Simulation summary

PET-OMat-S (machine-learned potential) gives Co6Pd (I4/mmm) a c44 of 130.6 GPa, an isotropic Poisson ratio (VRH) of 0.255, a longitudinal sound speed in the polycrystalline material of 5.397 km s⁻¹, an isotropic aggregate VS of 3.093 km s⁻¹ and a Debye temperature ΘD from the average sound velocity of 452.5 K.